{"compound": "NbCoRhPt", "space_group": "Pmmm", "method": "r2SCAN with spin–orbit coupling", "orbital magnetic moment of cobalt with spins along c [μ_B]": 0.035, "orbital moment μL of Nb for b-axis magnetisation [μ_B]": -0.008}